Computed values

We ran LAK on LaY3Hf3ZrO14 [R-3m] (remark: doubtful: it includes the strain energy of another functional's geometry) and found that its energy of mixing from LaY3Hf4O14 and LaY3Zr4O14 in the R-3m structure is 0.759 meV/atom.